Computed values

- Mg2HfZr3In2 (Fmmm): DFT (r2SCAN) near-Fermi-level density of states (DOS, window half-width ≈ 0.4 eV) 0.771 states/eV per atom, ΔH_mix relative to MgZr2In (P4/mmm) and MgHf2In (P4/mmm) -0.498 meV atom⁻¹
- CaNb23Au8 (#119): OFR2 near-Fermi-level density of states (DOS, window half-width ≈ 0.4 eV) 1.091 states/eV per atom
- Sr2MnTeO6 (I4/m), (100) surface, 5.6 Å film: DFT (PBEsol) (remark: not the ground state) maximum site-projected spin moment 2.280 Bohr magnetons
- AuCu7Sn8 (#10), Bi on the Sn site (site 3 of 3), 1 in every 16 substituted: SOGGA near-Fermi-level density of states (DOS, window half-width ≈ 0.4 eV) 0.343 states/eV per atom
- In2Ti2O7 (#12): MACE-MPA-0 (machine-learned potential) (remark: without LO-TO splitting) highest Γ-point phonon frequency 811 cm^-1
- Hf6Zn4InPb (#139): DFT (PBEsol) longitudinal wave speed cL in a polycrystal 3.791 km/s, transverse sound velocity vt of the polycrystalline aggregate 1.992 km/s, Debye temperature from elastic wave velocities 249.5 K
- Ti4FeNi, (110) surface slab, approx. thickness 8 Å, Cu instead of the outermost Fe: hybrid DFT (HSE06) electron work function 4.02 eV
- Mn2FeAl3(110) surface (#123), thickness t = 4.0 Å: DFT (r2SCAN) total magnetic moment per atom 1.52 μB/atom
- monoclinic NaSbS2 (C2/c), (001) surface, 11.3 Å film: hybrid DFT (HSE06) electron affinity 3.67 eV
- cesium hexachloroselenate (#225), neutral Se vacancy defect, 36-atom supercell, referenced to the pure elements: hybrid DFT (HSE06) (remark: doubtful: it includes the strain energy of another functional's geometry) defect formation enthalpy ΔHf 4.18 eV
- SrBi2O6 (P63/mcm), neutral Li interstitial, 36-atom cell: hybrid DFT (HSE06) (remark: doubtful: the k-mesh, or the interpolation on it, may be too coarse) calculated largest gap near EF 1.252 eV [expt.: undoped SrBi2O6 (P-31m): optical gap 1.93 eV (diffuse reflectance)]
- SrMn2F6(10-11) surface (#162), thickness t = 7.0 Å: hybrid DFT (HSE06) electron affinity 1.92 eV
- Cu7Ge (#71): PET-MAD-S 1.6 (machine-learned potential) average volume per atom 12.0 Å^3/atom
- CsSnFBr2 (#2), neutral Br self-interstitial, 30-atom supercell, referenced to the pure elements: r2SCAN+rVV10 (remark: doubtful: it includes the strain energy of another functional's geometry) defect formation enthalpy ΔHf 0.29 eV
- Co3CuS8 (R-3), Te substituting for S (next to 3 Co and 1 S), 1 in 16: DFT (r2SCAN) lattice parameter along the a axis 7.965 Å, c 9.612 Å, average distance from the impurity site to the 4 nearest atoms 2.452 Å, ΔV_atom/V_atom 3.263 %
- K3Ag2F7 (#68), Au on the Ag site, 1 in every 4 substituted: DFT (PBEsol) lattice parameter along the a axis 6.165 Å, lattice parameter b 21.72 Å, c 6.226 Å, average distance from the impurity site to the 6 nearest atoms 2.173 Å, ΔV_atom/V_atom 3.392 %
- zirconium tritelluride (#11): MGGAC near-Fermi-level density of states (DOS, window half-width ≈ 0.4 eV) 0.223 states/eV per atom
- MnAl (Pm-3m), Sn substituting for Mn, 1 in 16: PBEsol+SOC near-Fermi-level density of states (DOS, window half-width ≈ 0.4 eV) 1.082 states/eV per atom, largest single-atom μ_orb (magnitude) 0.046 Bohr magnetons
- Ag2BiSbSe4(110) surface (#74), thickness t = 14.3 Å: DFT (PBEsol) (remark: doubtful: the gap is so narrow that the bands may be crossed or inverted) calculated minimum vertical band gap 0.434 eV
- TlCuF3 (#140), neutral Tl vacancy defect, 30-atom simulation cell: hybrid DFT (HSE06) near-Fermi-level density of states (DOS, window half-width ≈ 0.4 eV) 0.168 states/eV per atom
- pyrite-type SiN2, Zn on the Si site, 1 in every 16 substituted: DFT (r2SCAN) energy of substitution 5.58 eV
- Mg4Pd5Au4 (C2/m): hybrid DFT (HSE06) ΔHf -0.62 eV/atom
- zincblende magnesium telluride, Si on the Te site, 1 in every 16 substituted: DFT (PBEsol) total spin moment per cell 2 Bohr magnetons, maximum site-projected spin moment 0.697 Bohr magnetons
- Cd2SeTe (P4/nmm), Ga substituting for Cd (next to 1 Se and 5 Te), 6.25% Ga: hybrid DFT (HSE06) near-Fermi-level density of states (DOS, window half-width ≈ 0.4 eV) 0.099 states/eV per atom
- Ga3AlSb4 (P-4m2), neutral Sb vacancy (next to 2 Al and 2 Ga), 32-atom cell, from the pure elements: hybrid DFT (HSE06) (remark: doubtful: it includes the strain energy of another functional's geometry) defect formation enthalpy ΔHf 3.67 eV
- VW2GeSi5 (I4mm), (110) surface, 6.8 Å film: DFT (r2SCAN) near-Fermi-level density of states (DOS, window half-width ≈ 0.2 eV) 0.664 states/eV per atom
- ordered Zr0.5Ti1.5VC3 (#12), Pb on the vanadium site, 1 in every 6 substituted: DFT (r2SCAN) lattice parameter along the a axis 10.28 Å, lattice parameter b 3.119 Å, c 8.756 Å, average distance from the impurity site to the 6 nearest atoms 2.317 Å, ΔV_atom/V_atom 3.765 %
- monoclinic germania(001) surface (#14), thickness t = 7.0 Å: HISS ionization energy 9.66 eV
- Ga2SiS (#122): vdW-DF2 bulk modulus K 48 GPa
- Zr2WMoS8 (Pm), neutral S vacancy (site 2 of 8), 24-atom cell: r2SCAN+D3(BJ) near-Fermi-level density of states (DOS, window half-width ≈ 0.4 eV) 0.442 states/eV per atom
- IrSb2 (P21/c), (001) surface, 12.2 Å film: SCAN (remark: doubtful: it includes the strain energy of another functional's geometry) surface formation energy 1.13 J m⁻²
- ordered AlAs0.2Sb0.8 (#44): DFT (PBEsol) hole effective mass (harmonic mean over directions) 0.307 m_e, shear modulus (VRH average) 30.61 GPa, Young's modulus E in the Hill approximation 77.79 GPa, Poisson's ratio (Hill) 0.271, empirically estimated Vickers hardness 4.622 GPa